Computed values

O-deficient site (V_O) with added H close to the a-SiO$_2$/a-InGaZnO$_4$ interface, d$_{int}$ = 5.6 Å (in a-SiO$_2$, from interface #1) / DFT-HSE06 (remark: one site in one model; the passivant doesn't stay bonded at the defect; an unsure charge correction; its depth differs with its charge; this method missed its lab check) / transition level above valence band of amorphous InGaZnO4 (+3/+1): 2.29 eV
V_O complex with 2 N replacing 2 neighboring O, near the a-Al$_2$O$_3$/a-InGaZnO$_4$ interface, d$_{int}$ = 1.2 Å (in a-Al$_2$O$_3$, from interface #1) / HISS (remark: one site in one model; the defect moves or rebonds away from this site; includes a wider rearrangement of the stack; an unsure charge correction; the same calculation in HSE06 missed its lab check) / transition level above valence band of amorphous InGaZnO4 (+4/+3): 1.49 eV